When Be on Ga's site in beta-Ga2O3 (C2/m) (charge 0, spin 1/2, on the Ga site with 4 O at a mean 1.84 Å, about Cs symmetry, nucleus: Ga with 4 O at 1.83 to 1.87 Å, 3.36 Å from the atom with the most spin, mean of 2 alike) is calculated with PBEsol on HSE06 geometries (remark: the isotropic part lacks core polarization), the ⁶⁹Ga isotropic hyperfine coupling is -10.0 MHz and the Ga-69 dipolar hyperfine constant A_dip (A∥ = A_iso + 2A_dip) is 0.28 MHz.
We ran r2SCAN on HSE06 geometries on the (Mn_Ga + V_Ga) complex in hexagonal gallium mononitride (charge +2, spin 5/2, about Cs symmetry, nucleus: Ga with 4 N at 1.93 to 1.94 Å, 4.53 Å from the atom with the most spin, mean of 2 alike) (remark: a state with opposed spins is lower; the ground state is unsure; the isotropic part lacks core polarization; in a test radical the isotropic part was over 25% off the all-electron value) and found that its ⁶⁹Ga isotropic hyperfine coupling is -22.3 MHz and its Ga-69 dipolar hyperfine constant A_dip (A∥ = A_iso + 2A_dip) is -0.19 MHz.